Simulation summary

Crystal; Space group; Case; Method; Remark; γ_surf [J m-2]
AlCu5Ni6(001) surface; Immm, orthorhombic; film 16.0 angstroms in thickness; HSE; doubtful: it includes the strain energy of another functional's geometry; 1.82
Cu7Ag2(110) surface; I4/mmm, tetragonal; film 5.8 angstroms in thickness; HSE; doubtful: it includes the strain energy of another functional's geometry; 1.18
NbCo2Ga; Fm-3m; (110) surface, 8.3 Å film; CHGNet 0.3.0 (machine-learned potential); -; 1.05
PdPt4Fe5(110) surface; P2/m, monoclinic; film 9.2 angstroms in thickness; vdW-DF; doubtful: it includes the strain energy of another functional's geometry; 2.03
Y2CuAl3; P3m1; (11-20) surface, 8.9 Å film; r²SCAN; -; 1.45
NbCoP; Pnma; (100) surface, 12.1 Å film; MS-PBEl; doubtful: it includes the strain energy of another functional's geometry; 2.77
Ni4Pd2Co(11-20) surface; R3m, rhombohedral; film 6.4 angstroms in thickness; optPBE-vdW; doubtful: it includes the strain energy of another functional's geometry; 1.86
SnBa2Te3(11-20) surface; P-3m1, trigonal; film 7.1 angstroms in thickness; r²SCAN; -; 0.52